First-principles data

crystal  space group  theory  density of states within about 0.2 eV of the Fermi energy [states/eV per atom]  shear modulus (VRH average) [GPa]  VRH-averaged elastic modulus E [GPa]  Poisson's ratio (Voigt–Reuss–Hill average)  speed of sound (longitudinal, polycrystalline) [km s⁻¹]  polycrystalline transverse sound velocity [km s⁻¹]
NiMo5  #65  DFT (PBEsol)  1.256  70.13  193.0  0.376  5.895  2.628